According to LAK + Landauer transport, the bcc W Σ3 (112)[1-10] coherent twin boundary with Al at the boundary (dopant on W site, 1.36 dopant atoms/nm²) (remark: the same calculation in r2SCAN missed its lab check on pure metals' clean boundaries; the functionals differ widely on the added resistance; may not be converged) has an excess specific resistance relative to the clean boundary of 0.27 fΩ m², a specific resistance of 1.38 fΩ m², an average reflection probability R of 50.2 % and a Landauer–Büttiker conductance per unit area of 0.3646 ×10¹⁵ S/m². According to r2SCAN + Landauer transport, Ni substituting for Sc at the Σ3 (112)[1-10] symmetric tilt grain boundary in L12 Al3Sc (1.22 solute atoms per nm²) (remark: this method missed its lab check on pure metals' clean boundaries; may not be converged) has an excess specific resistance relative to the clean boundary of 0.23 fΩ m², a specific resistance of 2.01 fΩ m², an average reflection probability R of 53.0 % and a Landauer–Büttiker conductance per unit area of 0.2639 ×10¹⁵ S/m². According to PBEsol + Landauer transport, Ta in place of Ti at the (131) twin boundary in C54-phase TiSi2 (solute coverage 2.74 nm⁻², axes a < b < c) (remark: the same calculation in r2SCAN missed its lab check on pure metals' clean boundaries; the solute hardly binds there; the solute's site lies off the boundary plane; may not be converged) has an excess specific resistance relative to the clean boundary of 0.1 fΩ m², a specific resistance of 2.02 fΩ m², an average reflection probability R of 55.7 % and a Landauer–Büttiker conductance per unit area of 0.2757 ×10¹⁵ S/m².